First-principles data

| Crystal | Symmetry | Functional | Formation energy [eV per atom] | lab value |
|---|---|---|---|---|
| NiAs-type titanium(II) selenide | P6<sub>3</sub>/mmc | PBE | -1.1 | TiSe (phase not stated): formation enthalpy = -222 kJ/mol, or -1.15 eV/atom (298.15 K, provisional value, uncertainty 42 kJ/mol, phase homogeneity range uncertain, calorimetry) |
| Te4O9 | R-3 | r²SCAN+D4 | -1.1 | - |
| Ba2 Cu1 N2 Ni1 | P2<sub>1</sub>/c | r2SCAN | -0.5 | - |
| YIn(PO4)2 | I-4m2 | r2SCAN | -2.7 | - |